With LDA + Kubo-Greenwood on PBEsol geometries, we obtain for zirconium atoms randomly occupying copper lattice sites in Cu (Fm-3m, #225) (12.0 per 100 lattice sites, atoms at rest, averaged over directions) a residual resistivity of 113 μΩ cm and a residual resistivity per defect concentration of 9.4 μΩ cm per % of sites. Calculations on randomly placed Rh atoms on Cu sites in CuAl2 (I4/mcm) (11.9 per 100 lattice sites, or 36% of the Cu sites, atoms at rest, averaged over directions) with r²SCAN + Kubo-Greenwood on PBEsol geometries yield a residual resistivity of 23.6 μΩ cm and a residual resistivity per defect concentration of 2.0 μΩ cm per % of sites. Calculations on Sc lattice sites left vacant at random in Sc2Al (P6_3/mmc, #194) (5.9 per 100 lattice sites, or 9% of the Sc sites, atoms at rest, averaged over directions) with LDA + Kubo-Greenwood on PBEsol geometries (remark: many defects may have changed form on relaxing) yield a residual resistivity of 165 μΩ cm and a residual resistivity per defect concentration of 28 μΩ cm per % of sites. Calculations on tin atoms randomly occupying silicon lattice sites in TiSi2 (Fddd, #70) (6.2 per 100 lattice sites, or 9% of the Si sites, atoms at rest, averaged over directions) with r²SCAN + Kubo-Greenwood on PBEsol geometries (remark: the extrapolation to zero broadening is over 20% unsure) yield a residual resistivity of 13.2 μΩ cm and a residual resistivity per defect concentration of 2.1 μΩ cm per % of sites. Calculations on non-crystalline W48N12O40 (melt-quenched, atoms at rest) with PBEsol + Kubo-Greenwood (remark: the same calculation in r2SCAN missed its lab check on glasses; the true value may be far higher, owing to localization; a learned potential made the glass) yield a residual resistivity of 407 μΩ cm. With r²SCAN + Kubo-Greenwood on PBEsol geometries, we obtain for non-crystalline Ni54Al36N10 (melt-quenched, begun with parallel moments, atoms at rest, two spin channels in parallel) (remark: the same calculation in PBEsol missed its lab check on glasses; spin mixing could raise it; this functional tends to overestimate metals' moments; a learned potential made the glass) a residual resistivity of 152 μΩ cm. Calculations on rhenium atoms randomly occupying tantalum lattice sites in Ta (Im-3m, #229) (3.0 per 100 lattice sites, atoms at rest, averaged over directions) with r²SCAN + Kubo-Greenwood on PBEsol geometries yield a residual resistivity of 3.5 μΩ cm and a residual resistivity per defect concentration of 1.2 μΩ cm per % of sites. Calculations on N atoms dispersed at random in the lattice interstices of Al3Ti (I4/mmm, #139) (D022 structure, 6.2 per 100 lattice sites, atoms at rest, averaged over directions) with r²SCAN + Kubo-Greenwood on PBEsol geometries (remark: not checked against measurements) yield a residual resistivity of 106 μΩ cm and a residual resistivity per defect concentration of 17 μΩ cm per % of sites. With LDA + Kubo-Greenwood on PBEsol geometries, we obtain for fluorine atoms randomly occupying silicon lattice sites in ZrSi2 (Cmcm, #63) (5.9 per 100 lattice sites, or 9% of the Si sites, atoms at rest, averaged over directions) (remark: many defects may have changed form on relaxing) a residual resistivity of 215 μΩ cm and a residual resistivity per defect concentration of 37 μΩ cm per % of sites. With LDA + Kubo-Greenwood on PBEsol geometries, we obtain for tungsten atoms randomly occupying molybdenum lattice sites in Mo (Im-3m, #229) (25.0 per 100 lattice sites, atoms at rest, averaged over directions) (remark: the extrapolation to zero broadening is over 20% unsure; spin-orbit coupling, which is left out, would probably raise it) a residual resistivity of 0.99 μΩ cm and a residual resistivity per defect concentration of 0.040 μΩ cm per % of sites. With LDA + Kubo-Greenwood on PBEsol geometries, we obtain for randomly placed Sb atoms on Al sites in NiAl (Pm-3m) (11.8 per 100 lattice sites, or 24% of the Al sites, atoms at rest, averaged over directions) (remark: a cell changed shape, which a film might not allow) a residual resistivity of 33.4 μΩ cm and a residual resistivity per defect concentration of 2.8 μΩ cm per % of sites. With LDA + Kubo-Greenwood on PBEsol geometries, we obtain for silver atoms randomly occupying aluminum lattice sites in Al3Sc (Pm-3m, #221) (12.0 per 100 lattice sites, or 16% of the Al sites, atoms at rest, averaged over directions) a residual resistivity of 63.9 μΩ cm and a residual resistivity per defect concentration of 5.3 μΩ cm per % of sites. Calculations on silicon atoms randomly occupying calcium lattice sites in CaSi2 (R-3m, #166) (6.1 per 100 lattice sites, or 18% of the Ca sites, atoms at rest, averaged over directions) with PBEsol + Kubo-Greenwood (remark: the true value may be far higher, owing to localization; many defects may have changed form on relaxing; not fully relaxed) yield a residual resistivity of 240 μΩ cm and a residual resistivity per defect concentration of 40 μΩ cm per % of sites. With PBEsol + Kubo-Greenwood, we obtain for disorder due to antisite defects in YSi (Cmcm, #63) (long-range order parameter 0.75, where 1 is ordered and 0 random, atoms at rest, averaged over directions) (remark: not checked against measurements; the lattice partly rebuilt itself on relaxing; a cell changed shape, which a film might not allow) a residual resistivity of 218 μΩ cm. With LDA + Kubo-Greenwood on PBEsol geometries, we obtain for germanium atoms randomly occupying aluminum lattice sites in RuAl (Pm-3m, #221) (25.0 per 100 lattice sites, or 50% of the Al sites, atoms at rest, averaged over directions) (remark: the extrapolation to zero broadening is over 20% unsure) a residual resistivity of 8.3 μΩ cm and a residual resistivity per defect concentration of 0.33 μΩ cm per % of sites. Calculations on randomly placed S atoms on Rh sites in Rh (Fm-3m) (5.8 per 100 lattice sites, atoms at rest, averaged over directions) with r²SCAN + Kubo-Greenwood on PBEsol geometries (remark: many defects may have changed form on relaxing) yield a residual resistivity of 25.1 μΩ cm and a residual resistivity per defect concentration of 4.4 μΩ cm per % of sites. Calculations on antisite disorder in Ru2Al3 (I4/mmm) (long-range order parameter 0.00, where 1 is ordered and 0 random, begun with parallel moments, atoms at rest, averaged over directions, two spin channels in parallel) with LDA + Kubo-Greenwood on PBEsol geometries (remark: not checked against measurements; spin mixing could raise it; the lattice partly rebuilt itself on relaxing; a cell changed shape, which a film might not allow; relaxed without spin) yield a residual resistivity of 210 μΩ cm. With LDA + Kubo-Greenwood on PBEsol geometries, we obtain for silver atoms randomly occupying iridium lattice sites in Ir (Fm-3m, #225) (12.0 per 100 lattice sites, atoms at rest, averaged over directions) a residual resistivity of 36.6 μΩ cm and a residual resistivity per defect concentration of 3.0 μΩ cm per % of sites. With PBEsol + Kubo-Greenwood, we obtain for randomly placed Ru atoms on Ta sites in Ta2N (P-3m1) (3.0 per 100 lattice sites, or 5% of the Ta sites, atoms at rest, averaged over directions) a residual resistivity of 56.8 μΩ cm and a residual resistivity per defect concentration of 19 μΩ cm per % of sites. Calculations on amorphous Ru35Ti65 (melt-quenched, atoms at rest) with LDA + Kubo-Greenwood on PBEsol geometries (remark: the same calculation in r2SCAN missed its lab check on glasses; one sample is partly crystalline; a learned potential made the glass) yield a residual resistivity of 139 μΩ cm. Calculations on copper atoms randomly occupying cobalt lattice sites in CoSi2 (Fm-3m, #225) (2.9 per 100 lattice sites, or 9% of the Co sites, atoms at rest, averaged over directions) with PBEsol + Kubo-Greenwood (remark: the extrapolation to zero broadening is over 20% unsure) yield a residual resistivity of 4.9 μΩ cm and a residual resistivity per defect concentration of 1.7 μΩ cm per % of sites. Calculations on non-crystalline Rh35Ti65 (melt-quenched, atoms at rest) with LDA + Kubo-Greenwood on PBEsol geometries (remark: the same calculation in r2SCAN missed its lab check on glasses; a learned potential made the glass) yield a residual resistivity of 145 μΩ cm. Calculations on randomly placed Ti atoms on Al sites in IrAl (Pm-3m) (6.1 per 100 lattice sites, or 12% of the Al sites, atoms at rest, averaged over directions) with LDA + Kubo-Greenwood on PBEsol geometries (remark: over 15% unsure, as the sampled cells differ; spin-orbit coupling, which is left out, would probably raise it; a cell changed shape, which a film might not allow) yield a residual resistivity of 71.3 μΩ cm and a residual resistivity per defect concentration of 12 μΩ cm per % of sites. With PBEsol + Kubo-Greenwood, we obtain for disorder due to antisite defects in Co2Si (Pnma, #62) (long-range order parameter 0.74, where 1 is ordered and 0 random, begun with parallel moments, atoms at rest, averaged over directions, two spin channels in parallel) (remark: not checked against measurements; may be somewhat high, as the method gives the perfect crystal a resistivity too; spin mixing could raise it; the host has few or slow carriers, so it may be off severalfold; any ferromagnetism of this host is weak, and may not be real) a residual resistivity of 160 μΩ cm. With PBEsol + Kubo-Greenwood, we obtain for copper atoms randomly occupying zirconium lattice sites in ZrN (Fm-3m, #225) (12.0 per 100 lattice sites, or 24% of the Zr sites, atoms at rest, averaged over directions) (remark: the lattice partly rebuilt itself on relaxing; not fully relaxed) a residual resistivity of 225 μΩ cm and a residual resistivity per defect concentration of 19 μΩ cm per % of sites. With LDA + Kubo-Greenwood on PBEsol geometries, we obtain for randomly placed Mo atoms on Al sites in Al (Fm-3m) (12.0 per 100 lattice sites, atoms at rest, averaged over directions) a residual resistivity of 96.9 μΩ cm and a residual resistivity per defect concentration of 8.1 μΩ cm per % of sites. Calculations on fluorine atoms randomly occupying nitrogen lattice sites in TiN (Fm-3m, #225) (12.0 per 100 lattice sites, or 24% of the N sites, atoms at rest, averaged over directions) with LDA + Kubo-Greenwood on PBEsol geometries yield a residual resistivity of 110 μΩ cm and a residual resistivity per defect concentration of 9.2 μΩ cm per % of sites. With PBEsol + Kubo-Greenwood, we obtain for non-crystalline Ru72Al18C10 (melt-quenched, atoms at rest) (remark: the same calculation in r2SCAN missed its lab check on glasses; some light atoms bonded to each other; a learned potential made the glass) a residual resistivity of 131 μΩ cm. With r²SCAN + Kubo-Greenwood on PBEsol geometries, we obtain for niobium atoms randomly occupying nickel lattice sites in NiSi (Pnma, #62) (6.2 per 100 lattice sites, or 12% of the Ni sites, atoms at rest, averaged over directions) (remark: a cell changed shape, which a film might not allow; not fully relaxed) a residual resistivity of 176 μΩ cm and a residual resistivity per defect concentration of 28 μΩ cm per % of sites. With r²SCAN + Kubo-Greenwood on PBEsol geometries, we obtain for non-crystalline Ni36Al54C10 (melt-quenched, atoms at rest) (remark: this method missed its lab check on glasses; some light atoms bonded to each other; not fully relaxed; a learned potential made the glass) a residual resistivity of 156 μΩ cm.